{"formula": "gas-phase pre-insertion complex of BCl3 and SiHCl leading to BCl2SiHCl2", "case": "singlet spin state", "xc": "PW6B95-D3(BJ)//ωB97X-D3(BJ)", "remark": "not checked against measurements", "enthalpy minus the summed enthalpies of the isolated reactants, all at 298 K [kJ/mol]": -72.1}
{"formula": "an intermediate of the gas-phase ligand exchange Zr(N(CH3)2)4 + BH3 → ZrH(N(CH3)2)3 + BH2N(CH3)2", "case": "singlet, with both the old and the new bonds", "xc": "PBE0-D3(BJ)//ωB97X-D3(BJ)", "remark": "not checked against measurements", "enthalpy minus the summed enthalpies of the isolated reactants, all at 298 K [kJ/mol]": -221.6}
{"formula": "precursor complex in the gas-phase ligand metathesis of MoHCl3 with BH3 giving MoH2Cl2 and BH2Cl", "case": "S = 1", "xc": "r2SCAN-D4//ωB97X-D3(BJ)", "remark": "not checked against measurements", "enthalpy minus the summed enthalpies of the isolated reactants, all at 298 K [kJ/mol]": -125.5}
{"formula": "an intermediate of the gas-phase ligand exchange MoCp2Cl2 + SiH3N(CH3)2 → Mo(N(CH3)2)Cp2Cl + SiH3Cl", "case": "singlet, whose only reacting bonds are the old Si-N and the new Mo-N", "xc": "PW6B95-D3(BJ)//ωB97X-D3(BJ)", "remark": "not checked against measurements", "enthalpy minus the summed enthalpies of the isolated reactants, all at 298 K [kJ/mol]": 62.2}